[LAK on r2SCAN geometries] amorphous InGaZnO4 with a low mass density of 5.24 g cm⁻³, O atom (bonded to 3 In and 1 Zn at 2.03 to 2.29 Å), pristine structure from quench run 6 (remark: such values missed their lab check; a learned potential made the glass): electric quadrupole coupling constant C_Q of the O-17 nucleus = -2.39 MHz